Calculated properties

Compound, Space group, Case, Theory, Remark, Result, observed
Mn₅Ge, R32, -, DFT (PBEsol), not the ground state, calculated band gap 0.00 eV, -
β-O, -, -, optB88-vdW, -, maximum spin magnetic moment on a single atom 1.000 μB, -
Sc₂AsTe, R3̄m, under uniaxial strain of +2% in the [112̄0] direction, BEEF-vdW, -, electronic DOS in a window of about ±0.2 eV centered on the Fermi energy 0.529 states/eV per atom; ⟨v_F⟩ 4.097 10⁵ m/s; energy relative to the unstrained structure 2.850 meV per atom; applied uniaxial stress (σ > 0 for tension) 1.930 GPa, -
ZnAs₂, Pa3̄, -, PET-OMat-S (machine-learned potential), -, E_form 0.12 eV per atom, ZnAs2 (P21/c): formation enthalpy = -10 kcal/mol (298 K)
infinite-layer SrCuO₂, -, external pressure of 8 GPa, HSE12s+SOC, -, electronic DOS in a window of about ±0.2 eV centered on the Fermi energy 0.137 states/eV per atom, -
Pt₂GeSi₂, P6₃/mmc, with the lattice vectors of Pt₂SnSi₂, DFT (PBEsol), -, electronic DOS in a window of about ±0.2 eV centered on the Fermi energy 0.382 states/eV per atom, -
Mo4Ir2PtAg, Pmm2, -, DFT (PBEsol), -, volume 14.8 Å3/atom, -
Rb₂Sc₂Bi₂Se, I4/mmm, -, r2SCAN meta-GGA, -, E_form -1.04 eV per atom, -
Ta₂AlWN₂, P2₁/m, -, SevenNet-0 (machine-learned potential), -, bulk modulus B 225 GPa, -
Cu₂SO₃, P2₁/c, "biaxial ε_∥ = -1.6%, (010) plane", r2SCAN meta-GGA, -, maximum first-shell bond length around sulfur 1.540 Å; ε_zz (z normal to the (010) plane) 1.489 %, -
Al₄B₃P₃As₄, R3m, under uniaxial strain of -0.75% in the [0001] direction, HSE06 hybrid DFT, -, calculated min. direct gap 1.314 eV, -
Ca₄Zn₂As₂BiSb, Cm, -, r2SCAN meta-GGA, -, m_e* 0.15 m_0, -
U₄Ir₄TlIn, P4/m, "biaxially strained by +2.25% in the (001) plane, cell otherwise fixed", DFT (PBEsol), -, mean distance to the closest neighbouring atom 2.852 Å; d_min(In–first shell) 3.013 Å; maximum first-shell bond length around indium 3.432 Å, -
ScCu₂Ni₂In, P4̄m2, -, DFT (PBEsol), -, E_form -0.35 eV per atom, -
CrPt5, Pm, +2.4% uniaxial strain along [010], DFT (PBEsol), -, net magnetization 0.00 μB/atom, -
Na₂SO₄-III, -, -, DFT-LDA, doubtful: it includes the strain energy of another functional's geometry, E_form -2.10 eV per atom, "formation enthalpy = -330.9 kcal/mol, or -2.0499 eV/atom (III, 298 K)"
NbMnCoPt, Pmmm, -, DFT (PBEsol), -, E_form -0.35 eV per atom, -
NaZnAsO₄, I4̄, -, SevenNet-0 (machine-learned potential), -, min. optical phonon freq. at Γ (imag. as negative) 117.6 cm^-1, -
SrRuO₃, P6₃mc, external pressure of 20 GPa, r2SCAN meta-GGA, -, electronic DOS in a window of about ±0.2 eV centered on the Fermi energy 0.666 states/eV per atom, -
ordered Hf₂TiSi₀.₅Ge₁.₅, Amm2, -, r2SCAN meta-GGA, -, electronic DOS in a window of about ±0.2 eV centered on the Fermi energy 0.724 states/eV per atom, -
MgSn₅Se₆, C2/m, -, HSE06 hybrid DFT, -, calculated band gap 0.50 eV, -
ordered Zr₀.₇₅Ti₀.₂₅CoGe, Pm, under uniaxial strain of +0.8% in the [100] direction, MS1, -, electronic DOS in a window of about ±0.4 eV centered on the Fermi energy 0.660 states/eV per atom, -
Sn₂TeS₆, P3̄1m, -, M08-HX, -, calculated band gap 3.37 eV, -
RbLiTiF₆, P312, -, vdW-DF-C09, -, calculated min. direct gap 5.079 eV, -
Sn₆Ge₅Si, P3m1, "biaxial ε_∥ = -1.6%, (0001) plane", r2SCAN meta-GGA, -, electronic DOS in a window of about ±0.4 eV centered on the Fermi energy 0.173 states/eV per atom; mean in-plane stress (negative in compression) -1.922 GPa, -
Au₄Sn₃Sb, I4/mmm, -, PET-OMat-S (machine-learned potential), -, volume 24.0 Å3/atom, -
Pd₅Cu₃, P6₃/mcm, -, DFT (PBEsol), -, E_form 0.06 eV per atom, -
ordered PbS₀.₂₅Se₀.₅Te₀.₂₅, Cccm, -, DFT (PBEsol), -, spectral reflectance at 589 nm 62.62 %; real part of the complex refractive index at 589 nm 6.124; real part of the complex refractive index at 193 nm 1.269; k (193 nm) 1.375, -
Zr₃In₂Ga, P4/mmm, under uniaxial strain of -0.75% in the [100] direction, HSE06 hybrid DFT, -, volume 20.7 Å3/atom, -
ordered AuBSTe₀.₅Se₀.₅, C2, -, SCAN+rVV10, -, volume 18.5 Å3/atom, -
orthorhombic CaVO₃, -, -, OFR2, -, electronic DOS in a window of about ±0.4 eV centered on the Fermi energy 0.403 states/eV per atom, -
Y₃PdNiCuIn₃, P6̄, -, HSE06 hybrid DFT, -, min. optical phonon freq. at Γ (imag. as negative) 84.80 cm^-1, -